First-principles data

According to B2GP-PLYP-D3(BJ)//ωB97X-D3(BJ), the gas-phase electron-impact dissociative ionization e + C2F5Br → C2F5⁺ + Br + 2e (parent molecule: bromopentafluoroethane) (remark: this method's mean absolute error is over its lab check's limit) has a thermochemical threshold energy at 0 K of 12.09 eV.
According to PBE0-D3(BJ)//ωB97X-D3(BJ), the gas-phase dissociative ionization e⁻ + TaCl5(py) → TaCl5⁺ + pyridine + 2 e⁻ (py: pyridine) (remark: not checked against measurements) has a thermochemical threshold energy at 0 K of 11.38 eV.